Calculated properties

- PtPI, sheet, +4% biaxial strain in its plane: GGA-PBEsol mean distance to the nearest neighbour 2.561 Å, height between the outermost atoms 2.857 Å, shortest distance from I to its first shell of neighbours 2.779 Å, longest distance from I to its first shell of neighbours 2.779 Å
- WMoTe4, sheet: GGA-PBEsol theoretical band gap 0.00 eV
- LaTi2ScO6 [Cm]: r²SCAN (remark: doubtful: it includes the strain energy of another functional's geometry) formation energy -3.32 eV per atom
- NaMgBO3 [C2/c]: MACE-MPA-0 (machine-learned potential) formation energy -2.55 eV per atom